Crystal  Case  Method  Remark  Result
hydroxylated α-cristobalite SiO2(101) with 4.9 single silanols per nm²  reaction O-Sn(NMe2)3* → O-Sn(NMe2)(NMeCH2)* + HNMe2 (hydrogen transfer between ligands; following O-H* + Sn(NMe2)4 → O-Sn(NMe2)3* + HNMe2; the grafted Sn is bonded to one O of the surface), 1.63 nm² cell  HSE06-D3(BJ)//r2SCAN+rVV10  not checked against measurements; other bonds change too  ΔE to the non-interacting products (reaction energy) -0.09 eV; reaction energy with products still adsorbed -0.18 eV; product desorption energy 0.09 eV
bare (100) face of TiN  reaction iPrOH → C3H7O* + H* (by C-H scission, with the H going to the surface's N; iPrOH = isopropanol), 1.16 nm² cell  optB88-vdW//r2SCAN+rVV10  not checked against measurements; its electronic state is in doubt  reaction energy to the adsorbed products, relative to the separated reactants 0.24 eV
reaction Ru(EtCp)* → Ru(cyclo[C(CH2CH3)CCHCHCH])* + H* on Ru(10-15)  -  RPBE//rev-vdW-DF2  this method puts whole depositions too far uphill  ΔE_rxn (species adsorbed separately) 0.36 eV
decomposition of surface-bound HCOOH to surface-bound HCOO and hydrogen adatom on Rh(211)  -  r2SCAN+rVV10//rev-vdW-DF2  not checked against measurements; the slab's lower magnetic state isn't used  ΔE_rxn (species adsorbed separately) -0.97 eV
decomposition of surface-bound Ir(CH2CHCH2)3 to surface-bound Ir(CH2CHCH2)2(CH2CCH2) and hydrogen adatom on Ir(111)  -  optB88-vdW//rev-vdW-DF2  this method puts whole depositions too far uphill  ΔE_rxn (species adsorbed separately) -2.76 eV
SiH2N(CH3)2(ads) → SiHN(CH3)2(ads) + H(ads) on Si-terminated PtSi(011) (axes b < a < c)  -  optB88-vdW//rev-vdW-DF2  not checked against measurements  ΔE_rxn (species adsorbed separately) -0.25 eV
the reaction CH3NH* → CH3* + NH* on Ni/Si-terminated NiSi(010) (axes b < a < c)  -  optB88-vdW//rev-vdW-DF2  not checked against measurements  ΔE_rxn (species adsorbed separately) -0.86 eV
reaction Mo(N(CH3)2)4* + O* → Mo(CH3NCH2)(N(CH3)2)3* + OH* on Mo(321)  -  rev-vdW-DF2  this method puts whole depositions too far uphill  ΔE_rxn (species adsorbed separately) -0.01 eV
amorphous Si3N4 with surface densities of 4.3 NH2 and 4.3 NH per nm²  reaction [C5H7O2]* + RuCpEt(CO)2 → [C5H7O2]Ru(C5H5)Et(CO)* + CO (RuCpEt(CO)2 = dicarbonyl(cyclopentadienyl)(ethyl)ruthenium) at a full inhibitor layer of acetylacetone (enol) (bound by Hacac + NH2* → C5H7O2* + NH3; 3.4 per nm²), 1.16 nm² cell  HSE06-D3(BJ)//r2SCAN+rVV10  not checked against measurements; its edge-sharing tetrahedra may be unusually reactive; one patch of a glass that a learned potential made; the slab has a lower form  reaction energy to the adsorbed products, relative to the separated reactants 1.15 eV; reaction energy from the separated reactants to the separated products 1.16 eV
bare RuAl(110)  etch step CCl4(g) → CCl3 (on 1 Ru) + Cl (on 1 Ru), where the CCl3 is held only through its Cl, with no bond from its C to the surface (CCl4 breaking its C-Cl bond), 1.00 nm² cell  r2SCAN+rVV10  not checked against measurements; a far lower form of the product probably exists; its electronic state is in doubt; r2SCAN+rVV10's magnetism here may be an artefact; the product is barely a minimum  energy change from the separated reactants to the product -1.30 eV
dissociation of adsorbed Ta(CH3O)2 to adsorbed Ta(CH3O) and CH3O on N-terminated ε-TaN(10-11)  -  r2SCAN+rVV10//rev-vdW-DF2  this method puts whole depositions too far uphill  ΔE_rxn (species adsorbed separately) -0.01 eV
decomposition of chemisorbed or physisorbed PF2 to surface-bound PF and F on Al/Rh-terminated RhAl(110)  -  optB88-vdW//rev-vdW-DF2  not checked against measurements  ΔE_rxn (species adsorbed separately) -0.12 eV
amorphous Ta2O5 with 4.7 OH/nm²  reaction [C5H7O2]* + Hf(NMe2)4 → NMe2* + [C5H7O2]Hf(NMe2)3* (Hf(NMe2)4 = tetrakis(dimethylamido)hafnium) at a full inhibitor layer of acetylacetone (enol) (bound by Hacac + OH* → C5H7O2* + H2O; 3.1 per nm²), 1.27 nm² cell  optB88-vdW//r2SCAN+rVV10  not checked against measurements; a product has no bond to the surface, and might desorb; one patch of a glass that a learned potential made; other bonds change too; the slab has a lower form  reaction energy to the adsorbed products, relative to the separated reactants -1.16 eV
CH3C(CH2)NCCH3(ads) → CH3C(CH)NCCH3(ads) + H(ads) on Si-terminated CoSi2(111)  -  RPBE//rev-vdW-DF2  not checked against measurements  ΔE_rxn (species adsorbed separately) 0.15 eV
reaction Ti(CH3NCH2)(N(CH3)2)3* → Ti(N(CH3)2)3* + CH3NCH2* on Si-terminated C49-TiSi2(021) (axes a < c < b)  -  r2SCAN+rVV10//rev-vdW-DF2  this method puts whole depositions too far uphill  ΔE_rxn (species adsorbed separately) -0.14 eV
the reaction BHBr2* → BBr2* + H* on W(110)  -  r2SCAN+rVV10//rev-vdW-DF2  not checked against measurements  ΔE_rxn (species adsorbed separately) 0.03 eV
Re(0001) whose terrace holds 8.6 O atoms per nm²  etch step *ReO2 + *O → ReO3(g) (the Re is an adatom, and takes O from the terrace), 1.05 nm² cell  r2SCAN+rVV10  not checked against measurements; the open-shell product is less sure  reaction energy with the separated products as the final state 5.17 eV; E_des of the gaseous product 4.32 eV; ΔE_des of the volatile product from its most stable adsorbed configuration located 4.41 eV
IrSi(011) surface reaction SiCl3OC(CH3)(CHC(CH3)(O)) → SiCl2OC(CH3)(CHC(CH3)(O)) + Cl (all species adsorbed, Si termination, axes b < a < c)  -  optB88-vdW//rev-vdW-DF2  not checked against measurements; a lower, chelated state may have been missed  ΔE_rxn (species adsorbed separately) -1.13 eV
amorphous HfO2 with 6.7 OH/nm²  reaction O-H* + Ru(tmm)(CO)3 → O-Ru(CO)3(tmm·H)* (Ru(tmm)(CO)3 = tricarbonyl(trimethylenemethane)ruthenium) at a full inhibitor layer of acetylacetone (enol) (bound by Hacac + OH* → C5H7O2* + H2O; 3.3 per nm²), less one molecule per cell,, 1.19 nm² cell  optB88-vdW//r2SCAN+rVV10  not checked against measurements; one patch of a glass that a learned potential made  reaction energy to the adsorbed products, relative to the separated reactants 0.66 eV
bare Cu(111)  reaction [C4H9S]* + AlMe3 → Me* + [C4H9S]AlMe2 (AlMe3 = trimethylaluminium) at a full inhibitor layer of butanethiol (bound by BuSH → C4H9S* + ½ H2; 6.1 per nm²), 1.48 nm² cell  r2SCAN+rVV10  not checked against measurements  reaction energy from the separated reactants to the separated products 1.48 eV
breakdown of surface-bound Al(CH3CH(CH3)O)(C2H5) into Al(C2H5) and CH3CH(CH3)O adsorbates on the aluminum-terminated (110) face of γ-phase TiAl  -  r2SCAN+rVV10//rev-vdW-DF2  this method puts whole depositions too far uphill; the slab's lower magnetic state isn't used  ΔE_rxn (species adsorbed separately) 0.22 eV
step Nb(CH3)3Cl2* + Si* → Nb(CH3)3Cl* + SiCl* on NbSi2(10-12) with Si termination  -  rev-vdW-DF2  this method puts whole depositions too far uphill  ΔE_rxn (species adsorbed separately) -0.51 eV
amorphous Al2O3 with 7.2 OH/nm²  reaction Mo(CO)6 → Mo(CO)5* + CO at a full inhibitor layer of ethanol (bound by EtOH + OH* → C2H5O* + H2O; 5.4 per nm²), less one molecule per cell,, 1.11 nm² cell  HSE06-D3(BJ)//r2SCAN+rVV10  not checked against measurements; one patch of a glass that a learned potential made; the separated products may be too high; the slab has a lower form  reaction energy from the separated reactants to the separated products 2.17 eV
organosilicate glass (SiCOH) with CH3/Si = 1/3 (Si30C10O55H30 model)  reaction Si-CH3 + H2 → Si-H + CH4 of one molecule with one Si-CH3 bond, mean over 3 typical bonds  r2SCAN on r2SCAN+rVV10 geometries  the same calculation in r2SCAN+rVV10 missed its lab check on reaction energies; the glass is a bond-switching model  energy of reaction (referenced to the free gas and pristine glass, with the byproduct desorbed to the gas phase, negative when favorable) -0.14 eV